Calculated properties

## MoCl5-adsorbed hydroxylated wurtzite ZnO(0001) slab with 5.6 bridging OH/nm², adsorbed without dissociation, 0.92/nm²
ωB97M-V//r2SCAN+rVV10 results
remark: not checked against measurements; partly dissociated, with a bond stretched by over 18%; the slab has an unscreened polarization field; at best metastable, as a reacted form is lower in r2SCAN+rVV10; a bond of the surface opens
Ead (negative values indicate attraction to the surface): -5.01 eV

## HfO2 in Pca21, C_O–C_O complex, charge -1, spin 1/2, on the O site with 4 Hf at a mean 2.18 Å and the O site with 4 Hf at a mean 2.18 Å, about C1 symmetry, nucleus: Hf with 6 O at 2.03 to 2.86 Å and 2 C at 2.16 to 2.19 Å, 2.19 Å from the atom with the most spin
r2SCAN on HSE06 geometries results
remark: hardly checked against measurements for such a metal; the electron may be partly the host's own; the orbital term is left out, and may be large; the isotropic part lacks core polarization
A_iso(¹⁷⁷Hf): -15.8 MHz
¹⁷⁷Hf anisotropic hyperfine parameter b (A∥ = a + 2b): -0.71 MHz

## restructured form of amorphous InGaZnO4 with OH, subsequently with OH swapped for Cl at 3.4/nm², recoil ejection of InCl from the surface, E_recoil = 14.02 eV applied to InCl as a whole along the outward surface normal, 4 In-O surface bonds, In 1.89 Å below the topmost atom, 1.16 nm² cell, 0 K, single trajectory, desorbing fragment = kicked atoms and any ligands dragged along, minus those lost
r2SCAN molecular dynamics results
remark: a learned potential made the glass
restoring (binding) force on the ejecting fragment at 13.3 fs: 4.02 eV/Å
restoring (binding) force on the ejecting fragment at 25.3 fs: 3.62 eV/Å
restoring (binding) force on the ejecting fragment at 40.3 fs: 3.81 eV/Å
restoring (binding) force on the ejecting fragment at 55.3 fs: 4.29 eV/Å
restoring (binding) force on the ejecting fragment at 73.3 fs: 4.12 eV/Å
restoring (binding) force on the ejecting fragment at 95.8 fs: 2.41 eV/Å

## hydroxylated monoclinic ZrO2(-111), with 4.5 bridging OH per nm², Si atom (bonded to O and 3 C) of intact adsorbed SiMe3(OMe), coverage 0.75 per nm²
r2SCAN on r2SCAN+rVV10 geometries results
remark: a bond of the surface opens
Q_Bader of Si (ground state): 2.89 e
Q_Bader of Si (final state, incl. core-hole charge): 2.13 e
adsorbate Bader electron gain in the core-hole state (overstates charge transfer): 0.10

## polar orthorhombic (Pca21) ZrO2 with La on 6.25% of the cation sites and compensating vacancies on 1.56% of the O sites, film orientation (111), -2% biaxial strain, single quasi-random Zr30La2O63 supercell, lowest unconstrained path located for switching 32 formula units
DFT (LDA) results
remark: not checked against measurements
ΔEsw (switching barrier): 28.9 meV per formula unit

## α-Al2O3 in R-3c, C on O's site next to Cl on O's site, in its lowest form at each charge
DFT-HSE06 results
remark: not checked against measurements
relaxation volume of the defect with charge 0: 17.5 Å^3

## Si(100)(2×1)-Cl, one Cl per dimer atom, with F substituted for Cl at 6.8 nm⁻², one impact of a neutral 25 eV Ar atom, normal incidence, aimed 0.1 Å from the highest Si atom, on a line passing 0.59 Å from an F 1.5 Å above the top and 0.10 Å from an Si at the top, slab at 0 K
r2SCAN molecular dynamics results
remark: one trajectory, not a mean
kinetic energy of the remaining atoms at the end of the simulation (389 fs): 6.70 eV
ΔE_pot at end of run (389 fs): 9.44 eV
E_diss (damping into the surrounding solid, end of the 389 fs run): 8.08 eV

## amorphous mixed oxide of indium, gallium and zinc in the atomic proportions 3:2:1, O atom (bonded to 2 In and 1 Ga; 2.94 Å from the defect) at an O vacancy with one H 3.5 Å away (charge -1; as H on metal; the missing O was bonded to 1 Ga and 3 Zn; the metals nearest to the vacant site are Zn at 1.5 Å, Ga at 1.7 Å, Zn at 2.0 Å, In at 3.3 Å and Ga at 3.5 Å)
HSE06 on r2SCAN geometries results
remark: such values missed their lab check; a learned potential made the glass; metals trap two of the electrons, and in HSE06 such forms are almost never as stable as charge +1
¹⁷O C_Q: 5.76 MHz

## amorphous In-Ga-Zn oxide (In:Ga:Zn = 1:3:6), Zn atom (with a share of the trapped electrons; neighbours O at 1.97, 2.08 and 2.12 Å; nearest metal In at 2.59 Å; 4.32 Å from the defect) at interstitial H (charge -1; as a hydroxyl; nearest metals Zn at 2.4 Å, Zn at 2.4 Å, Ga at 2.6 Å, In at 2.7 Å and Ga at 3.0 Å)
HSE06 on r2SCAN geometries results
remark: such values missed their lab check; a learned potential made the glass; metals trap two of the electrons, and in HSE06 such forms are almost never as stable as charge +1; includes a lasting rearrangement of the glass
⁶⁷Zn quadrupole coupling C_Q (eQV_zz/h): 25.6 MHz
EFG asymmetry parameter η: 0.57

## gaseous SiFClI2, name: chlorofluorodiiodosilane
G0W0@ωB97X-D3(BJ)//ωB97X-D3(BJ) results
remark: not checked against measurements
binding energy of occupied level 13 counted down from the HOMO, degenerate levels counted once: 21.6 eV
binding energy of occupied level 14 counted down from the HOMO, degenerate levels counted once: 22.4 eV
binding energy of occupied level 15 counted down from the HOMO, degenerate levels counted once: 26.2 eV
binding energy of occupied level 16 counted down from the HOMO, degenerate levels counted once: 37.8 eV

## amorphous In-Zn oxide (In:Zn = 1:2), O atom (bonded to 4 Zn; 3.15 Å from the defect) at an O vacancy (charge +2; the missing O was bonded to 5 Zn; nearest metals Zn at 2.0 Å, Zn at 2.1 Å, Zn at 2.1 Å, Zn at 2.5 Å and Zn at 2.5 Å)
DFT-r2SCAN results
remark: such values missed their lab check; a learned potential made the glass; includes a lasting rearrangement of the glass
¹⁷O C_Q: 2.65 MHz
EFG asymmetry parameter η: 0.86

## Ti(CH3)Cl3/SiH4 process 8 Ti(CH3)Cl3 (gas) + 2 SiH4 (gas) -> TiSi2 (solid) + 3 TiCl4 (gas) + 4 TiCl3 (gas) + 8 CH4 (gas)
r2SCAN+rVV10//rev-vdW-DF2 results
remark: this method missed its lab check, putting depositions too far uphill
reaction energy (electronic): -4.08 eV
ΔG_rxn (200 °C, each gas at 1 bar): -5.92 eV
ΔG_rxn (300 °C, each gas at 1 bar): -6.43 eV
ΔG_rxn (400 °C, each gas at 1 bar): -6.90 eV

## amorphous indium gallium oxide with an atomic In:Ga ratio of 1:2, nearest metal to an H on metal at interstitial H (charge -1)
LAK ΔSCF on r2SCAN geometries results
remark: not checked against measurements; a learned potential made the glass; some sites include a lasting rearrangement of the glass; most sites probably have a lower form
1σ spread of the Ga 2p core-level binding-energy shift over 22 sites where that atom is Ga: 0.23 eV
1σ spread of the In 3d core-level binding-energy shift over 10 sites where that atom is In: 0.33 eV

## Al3Hf in I4/mmm, C_i–V_Hf complex, TiAl3 prototype, Pearson symbol tI8
RPBE results
remark: not checked against measurements; probably only metastable against splitting into two defects
formation energy relative to the most stable C site in the extreme Al-rich limit, where a native defect has zero formation energy: 0.65 eV
formation energy relative to the most stable C site in the extreme Hf-rich limit, where a native defect has zero formation energy: 2.81 eV
formation energy relative to the most stable C site, at the midpoint of the chemical potential range: 1.73 eV

## HfO2/SiO2 on (001) Si0.75Ge0.25 coherently strained to silicon, Si atom (bonded to 3 Si at 2.35 to 2.39 Å; 2.1 Å from the defect's centre; 3.0 Å into the Si0.75Ge0.25 from the Si0.75Ge0.25/SiO2 interface at the channel's upper face) at a Si vacancy (charge -2; 1.7 Å into the Si0.75Ge0.25 from the Si0.75Ge0.25/SiO2 interface at the channel's upper face) in a stack
HSE06 ΔSCF results
remark: atoms' shifts narrowly missed their lab check; one small model of the interface; the alloy is an ordered stand-in; atoms move off their sites; the frozen core made Si's shifts 12% too large in test molecules
XPS binding-energy shift of Si 2p from the same atom's defect-free value: -1.64 eV

## gas-phase conversion of B(CH3)(NH2)2 to B(NH2)3 via protonolysis by NH3 with release of CH4
ωB97M-V//ωB97X-D3(BJ) results
Eckart transmission coefficient for the highest-energy transition state at 100 °C: 12
Eckart transmission coefficient for the highest-energy transition state at 200 °C: 3.4
Eckart transmission coefficient for the highest-energy transition state at 300 °C: 2.2
Eckart transmission coefficient for the highest-energy transition state at 400 °C: 1.7

## near-interfacial aluminum vacancy in the Al2O3/Al0.25Ga0.75N(0001) system, interface 1: Ga-polar Al0.25Ga0.75N(0001) against Al2O3, site 6.0 Å into Al0.25Ga0.75N with 4 N neighbours
DFT-HSE06 results
remark: one site in one model; a metastable level; the defect moves or rebonds away from this site; a broken-symmetry spin state; this method missed its lab check
Et − Ev (+2/+1), Al0.25Ga0.75N: 1.24 eV
Ec − E(+2/+1), Al0.25Ga0.75N: 2.47 eV
E(+2/+1) − EV, with EV of amorphous Al2O3: 1.45 eV
E_CBM(a-Al2O3) − ε(+2/+1): 3.99 eV

## α-cristobalite SiO2(101) surface with 4.9 single silanol groups per nm², band of the O-H stretch of weakly hydrogen-bonded OH bonded to Si (the higher in wavenumber of 2 such; 2 modes per cell) at the reacting site before the step O-HfCl3* + glycol → O-HfCl2(OCH2CH2OH)* + HCl (earlier: HfCl4 binds at O-H and loses Cl as HCl), supercell cross-section 1.6 nm²
DFT-PBEsol results
remark: not checked against measurements; rough, from few k-points
IR intensity per cell summed over both in-plane directions: 640 km/mol

## Ti3SiC2 in P63/mmc, Re on Ti's site, the lowest of the inequivalent sites
RPBE on r2SCAN geometries results
remark: not checked against measurements
defect formation energy of dissolved Re, chemical potentials fixed by bulk Re and bulk Ti: 1.51 eV

## fluorinated rutile-phase SnO2(110) carrying 4.7 on-top F and 4.7 bridging F per nm², etch step *SnF2 + *O + HF(g) + HF(g) → *SnF2-F + *O-H + HF(g) (HF splitting its H-F bond over SnF2 and O, with a second HF as the proton's relay), r(Sn–O) 2.02, 2.02, 2.03 and 2.03 Å, r(Sn–F) 2.08 and 2.08 Å in the initial state, 1.29 nm² cell
RPBE//r2SCAN+rVV10 results
remark: not checked against measurements; sensitive to the slab's thickness
activation energy from the adsorbed state: 1.47 eV
TS energy relative to isolated reactants: 1.50 eV
reverse barrier height measured from the adsorbed product state: 0.03 eV
effective barrier (largest energy rise from an earlier to a later state along the pathway, including desorption): 1.72 eV

## Si2N2O in Cmc21, N on O's site next to interstitial H, in its lowest form at each charge
HSEsol results
remark: the pair may not be bound; not checked against measurements
charge-state transition level (0/2-) referenced to the VBM: 5.52 eV
shift per unit pressure of the (0/-2) defect level measured from the valence band edge, ET − EV: 33 meV/GPa
pressure coefficient of EC − ε(0/-2): 26 meV/GPa

## amorphous mixed oxide of indium, gallium and zinc in the atomic proportions 2:1:3, O atom (of a hydroxyl; neighbours Ga at 2.02 Å (which has 6 O), Zn at 2.08 Å (4 O); H at 0.987 Å; 0.99 Å from the defect) at interstitial H (charge +1; as a hydroxyl; nearest metals Zn at 2.3 Å, Ga at 2.5 Å, Ga at 2.6 Å, In at 2.6 Å and In at 2.9 Å), smeared by 1 eV, energy axis anchored to the peak position measured for ZnO
LAK with a full core hole on r2SCAN geometries results
remark: such values missed their lab check; a learned potential made the glass
O K-edge XANES onset energy at σ = 0.25 Mb: 533.58 eV
centre of gravity of the oxygen K-edge X-ray absorption spectrum over 528–548 eV: 539.23 eV
1st peak energy in O K-XANES (of 2 peaks): 537.1 eV
O K-edge absorption peak energy (2nd of 2 peaks): 540.8 eV

## Si0.5Ge0.5(100)-2×1 with one Cl saturating the dangling bond of each dimer atom, etch step (*Ge)(*Si)SiCl2 + HCl(g) → (*Ge)SiCl3 + *SiH (HCl breaking the Si-Si back bond; once the site has reacted with 1 HCl), supercell cross-section 1.22 nm²
r2SCAN+rVV10 results
remark: includes the strain of a crowded layer; its k-points omit Γ, so the gap may be too wide; one random arrangement of the alloy
highest occupied level of the slab relative to the vacuum level before reaction: -6.30 eV
vacuum-aligned LUMO level of the starting slab: -4.77 eV

## aqueous-phase Ge-O bond scission by H3PO4 in the SiGe oxide model cluster Ge(OH)F2-OSiH3, 3 additional explicit water molecules, 1 M etchant, associative mechanism
ωB97M-V/C-PCM//B3LYP-D4 results
remark: this method missed its lab check
Gibbs free energy of the fourth intermediate (adduct) relative to the separated reactants at 25 °C: -7.2 kJ/mol
free energy of TS5 (Ge-O bond breaking) at 25 °C with respect to the separated reactants: 4.4 kJ/mol
Gibbs free energy of the product complex relative to the separated reactants at 25 °C: 5.4 kJ/mol